Calculated properties

HSE06 hybrid DFT predicts that substitutional phosphorus on the silicon site paired with substitutional phosphorus on the silicon site (PSi–PSi) in hafnon (hafnium(IV) silicate) (in its lowest form at each charge) (remark: the pair may not be bound; not checked against measurements) has a lowest eigenvalue of the elastic dipole tensor in charge state -2, with the Fermi level at the VBM (positive for lattice expansion) of 5.0 eV, a P_2 (principal elastic dipole components ordered P_1 ≤ P_2 ≤ P_3, positive = expansive), q = -2, E_F = E_VBM of 16.8 eV and a P_1 in the -2 charge state for E_F = E_v (elastic dipole principal values ordered P_1 ≥ P_2 ≥ P_3, positive for dilatation of the crystal) of 18.4 eV. B3LYP-D4/C-PCM predicts that the second intermediate in the aqueous cleavage of the Si-Si bond of SiF₃-SiH(SiH₃)₂ (a cluster model of silicon) by F⁻ (3 further explicit waters, etchant at 1 mol/L, associative path; at this point: adduct) has a length of the Si–Si bond to the leaving group of 2.401 angstrom, a Si–O bond distance (new bond) of 2.000 angstrom and an angle subtended at the central atom by the added group and the leaving group of 89 degrees. r2SCAN meta-GGA gives substitutional carbon on the aluminum site (CAl) in α-aluminium oxide (charge -1) a smallest eigenvalue of the on-site force-constant matrix of C of 10.3 eV/Å², an on-site force constant of C along the intermediate principal axis of 13.2 eV/Å² and an on-site force constant of C along the stiffest direction of 44.5 eV/Å². rev-vdW-DF2 gives the reaction TiCpCl3* + SiH3* → TiCpCl2* + SiH3Cl* on Si/Ti-terminated Ti5Si3(0001) (remark: the program warned about an electronic state) a d_TS(Ti-Cl), breaking bond of 2.58 angstrom, a Cl–Si distance in the transition state, forming bond of 2.54 angstrom, a magnitude of the imaginary frequency at the transition state in the rigid-slab approximation of 128 1/cm, a net Bader charge of the adsorbate at the transition state of -0.87 e and a ZPE(TS) − ZPE(reactant state) of -0.02 eV. r²SCAN with HSE06 band edges predicts that Sn on Al's site in Ga7AlAs8 (F-43m) (an ordered alloy, in the growth that favours it most, with chemical potentials relative to the elements of 0 eV for Sn and -1.1 eV for Al) (remark: not checked against measurements) has a defect formation energy ΔH_D,q (q = +1, E_F = E_V) of -0.50 eV, a defect formation energy ΔH_D,q (q = -1, E_F = E_V) of 3.17 eV and an E_form (E_F at midgap) of 0.24 eV. optB86b-vdW gives ZrSSe (S-Zr-Se from the top) on ZrSe₂ in the AbC CbA stacking (sites lettered from the bottom, anions in capitals, strained to a common lattice) (remark: not checked against measurements) an out-of-plane potential difference (top minus bottom, in vacuum) of 65.4 mV. r2SCAN meta-GGA predicts that an O atom (bonded to 4 In at 2.08 to 2.52 Å) in amorphous ternary oxide containing indium and gallium in a mole ratio of 3 to 1 (defect-free, quenched sample 7) (remark: such values missed their lab check; a learned potential made the glass) has a C_Q (e²qQ/h) of ¹⁷O of 3.38 MHz and an electric field gradient asymmetry parameter of 0.72. r²SCAN ΔSCF predicts that substitutional indium on the cadmium site paired with a tellurium vacancy defect (InCd–VTe) in CdTe (cadmium(II) telluride) (charge -1, atom: Cd with 1 Cd at 2.78 Å and 3 Te at 2.95 to 3.24 Å, 2.1 Å from the defect) (remark: such values missed their lab check, which had only other elements) has a Cd 3d core-level binding energy shift from the defect-free crystal of -0.64 eV, an initial-state Cd 3d binding-energy shift with respect to the pristine crystal of -0.53 eV and a ΔE_B(Cd 3d) due to final-state effects (vs. the pristine host) of -0.11 eV.